* monoclinic GaAl2Cu3O6 in C2/m: PBEsol static dielectric constant 9.8
* tetragonal Zn2CdSSe2 in I-4m2, keeping the MgZn2SSe2 lattice: PBEsol (remark: doubtful) static dielectric constant 10.1
* K2SrC2O6 in R-3m: PBEsol static dielectric constant 7.2
* tetragonal W2PbSrO8 in I-4: PBEsol static dielectric constant 15.4
* trigonal ScIn2N3 in P-3m1: PBEsol (remark: doubtful) static dielectric constant 39.8
* cubic CdBa3F8 in Pm-3m: PBEsol static dielectric constant 9.7
* tetragonal Al4PAs3 in I-42m: PBEsol static dielectric constant 11.3
* cuprite cuprous oxide, at 10 gigapascals: PBEsol (remark: doubtful) static dielectric constant 12.6 [experiment: Cu2O (Pn-3m) at ambient pressure: static permittivity 7.11]
* tetragonal hafnium germanate in I41md: PBEsol static dielectric constant 35.8
* wurtzite silicon carbide, +3% biaxial strain parallel to (0001), zero out-of-plane strain: PBEsol static dielectric constant 10.9 [experiment: unstrained SiC (phase not stated): static permittivity 9.7 (substrate material)]
* cubic KRb3H4 in Pm-3m: PBEsol static dielectric constant 9.0
* tetragonal InBN2 in P-4m2: LDA (remark: doubtful) static dielectric constant 16.8
* trigonal MgHgS2 in P3m1: PBEsol (remark: doubtful) static dielectric constant 12.3
* C in Fd-3m, -2% biaxial strain in the (001) plane: PBEsol static dielectric constant 5.8 [experiment: unstrained C (diamond, Fd-3m): static permittivity 5.68 (at 1 GHz)]
* tetragonal SnHfS4 in I-4: PBEsol static dielectric constant 9.4
* rhombohedral Al2InScN4 in R3m: PBEsol static dielectric constant 31.5